hydroxylated (-111)-oriented monoclinic HfO2 surface with 2.3 × 10¹⁴ terminal and 2.3 × 10¹⁴ bridging OH per cm², band of the Ta-Cl stretch of Cl bonded to Hf and Ta (mixed with the Ta-Cl stretch of Cl bonded to Ta; one mode per cell) at the reacting site after the step O-H* + TaCl5 → O-TaCl4* + HCl, A_cell = 1.3 nm² / rev-vdW-DF2 (remark: the product may have lower forms) / mean bond distance of the stretching bonds 2.437 Å
ligand-exchange reaction NbBr5 + Al(N(CH3)2)3 → Nb(N(CH3)2)Br4 + Al(N(CH3)2)2Br in the gas phase / ωB97M-V//ωB97X-D3(BJ) (remark: not checked against measurements) / Δ_rH(298 K) -95.2 kJ mol⁻¹ / ΔG of reaction at 100 °C and 1 bar -106.6 kJ mol⁻¹ / ΔG of reaction at 200 °C and 1 bar -109.4 kJ mol⁻¹ / ΔG of reaction at 300 °C and 1 bar -112.2 kJ mol⁻¹ / ΔG of reaction at 400 °C and 1 bar -115.0 kJ mol⁻¹
amorphous In-Ga-Zn oxide (In:Ga:Zn = 4:1:1), In atom (bonded to 6 O; 2.99 Å from the defect) at interstitial H (charge +1; as a hydroxyl; nearest metals In at 2.7 Å, Zn at 2.7 Å, Zn at 2.8 Å, In at 2.8 Å and In at 2.9 Å) / LAK on r2SCAN geometries (remark: such values missed their lab check, which had only other elements; a learned potential made the glass) / ¹¹⁵In NQCC (C_Q) -239 MHz
a shorted capacitor of polar (Pca21) Hf0.5Zr0.5O2 (001) between Mo(110) electrodes, 8 cation planes thick, ordered alloy, bcc Mo strained to fit the film, abrupt single-domain model, polarization counted from cubic fluorite, with 1/6 O added for each outermost cation at its top interface, at the top electrode / LDA on r2SCAN+rVV10 geometries (remark: the same calculation in r2SCAN+rVV10 missed its lab check; includes any change in the interface's bonding) / Δφ_Bn on switching P from pointing toward the electrode to pointing away from it -0.22 eV
Si vacancy near the Si(001)/pseudomorphic Ge interface, depth 3.4 Å in Si (interface 1), site coordinated by 4 Si / HSE06 (remark: one site in one model) / spin-only total magnetic moment of the supercell, charge state 0 0.00 μ_B / minimum silicon–silicon separation across the vacancy in the 0 charge state 2.94 Å
second transition state in the aqueous cleavage of the Si-N bond of Si(NHSiH3)2(NH2)-NHSiH3 (a cluster model of silicon nitride) by HO2⁻ (keeping its O-O bond), 3 further explicit waters, etchant at 1 mol/L, associative path; at this point: H transfer / ωB97M-V/SMD//B3LYP-D4 / Wiberg bond index (WBI) for the Si-N bond to the departing group 0.47 / intrinsic atomic orbital partial charge on the central silicon atom 1.67 e / IAO partial charge of the leaving nitrogen atom -1.07 e
pristine rutile GeO2(110), etch step COF2(g) → COF (on 1 O) + F (on 1 Ge) (COF2 breaking its C-F bond), 1.07 nm² slab model / r2SCAN+rVV10 (remark: not checked against measurements; sensitive to the slab's thickness) / E_ads = E(surface + reactant) − E(surface) − E(reactant) -0.86 eV / ΔE_rxn from isolated reactants to product -1.66 eV
cubic ordered In0.25Al0.75As in P-43m, strontium substituting for indium, ordered phase of the alloy / HSE06 (remark: not checked against measurements) / E(+/0) - E_VBM 0.12 eV / donor ionization energy (+/0) 2.03 eV / acceptor ionization energy (0/−) 0.49 eV / E_CBM - E(0/−) 1.66 eV
bare Mo(110) surface, band of the bend of CH bonded to two C and two Mo (mixed with the bend of CH bonded to two C and Mo; the 4th highest in wavenumber of 5 such; 2 modes per cell) at the reacting site after the step C5H5* → C5H4* + H* (earlier: Cp is adsorbed alone), A_cell = 1.1 nm² / r2SCAN+rVV10 (remark: such values missed their lab check in r2SCAN+rVV10; the product may have lower forms) / lowest harmonic frequency in the band 884 cm^-1 / upper end of the band's harmonic frequency range 912 cm^-1
TS2 for Ge–Si bond cleavage in GeH2(SiH3)-SiH3 (SiGe cluster model) by aqueous OH⁻, 4 further explicit waters, etchant at 1 mol/L, direct path with no adduct; at this point: H transfer / ωB97M-V/SMD//B3LYP-D4 / intrinsic atomic orbital partial charge on the central germanium atom 0.62 e / IAO partial charge of the leaving silicon atom 0.01 e
cubic SrTiO3 (Pm-3m) with Cl on 4.17% of the O sites (2.1×10²¹ cm⁻³), periodic array of neutral dopants, at the undoped r2SCAN lattice, no spin-orbit coupling / TASK on r2SCAN geometries (remark: not checked against measurements; forms that distort the whole host were lower) / change in energy on doping of the lowest level arising from the conduction band edge splitting -0.002 eV / spectral weight (split conduction band edge, lowest level) 53 % / energy of the second-lowest split conduction-band-edge level in the doped crystal relative to the undoped edge 0.167 eV / spectral weight of the second-lowest level formed by splitting of the conduction band edge E_c 33 % / energy shift upon doping of the third-lowest level of the split conduction band minimum 0.211 eV / spectral weight of the third-lowest level of the split bottom of the conduction band 11 %
the reaction SiHCH3* → SiCH3* + H* on Si-terminated HfSi(210) (axes b < c < a) / r2SCAN+rVV10//rev-vdW-DF2 (remark: not checked against measurements) / energy of reaction with all species adsorbed separately 0.55 eV
hexagonal C1 Si1 in P6_3mc, C replacing Si at the C-core Frank partial of vacancy type, 4H, 1/4[0001] Burgers vector, ⟨11-20⟩ line, (0001) fault, lowest core configuration found, one defect per 12.3 Å of dislocation line / r2SCAN / nearest-neighbor distance of C in bulk, q = 0 1.67 Å / Löwdin charge of C in the bulk, charge state 0 0.11 e / bulk defect relaxation volume (q = 0) -9.8 Å^3
rutile SnO2 in P42/mnm, Ga on Sn's site next to Zn on Sn's site, charge -2, spin 1/2, about Cs symmetry, nucleus: Zn with 6 O at 2.04 to 2.29 Å, part of the defect, 2.29 Å from the atom with the most spin / HSE06 (remark: the isotropic part lacks core polarization) / isotropic hyperfine coupling constant of ⁶⁷Zn -5.21 MHz / axial hyperfine parameter b(⁶⁷Zn) (where A∥ = a + 2b) -0.22 MHz
hydroxylated (0001) slab of wurtzite ZnO (bridging OH: 5.6 nm⁻²), surface Zn atom (bonded to 4 O; 1.3 Å below the adsorbate-free surface's top heavy atom) beside the adsorbed product of the step OH* + HCOOH → O2CH* + H2O, at a coverage of 0.92/nm² / r2SCAN+rVV10 (remark: the slab has an unscreened polarization field; the product may have lower forms) / minimum bond distance r_min(Zn–O) 1.96 Å / largest bonded Zn–O distance 2.11 Å
the gas-phase dissociative electron attachment e⁻ + SeMePh → SeMe + Ph⁻ / ωB97M-V//ωB97X-D3(BJ) (remark: not checked against measurements) / thermochemical reaction threshold ΔE(0 K) 1.99 eV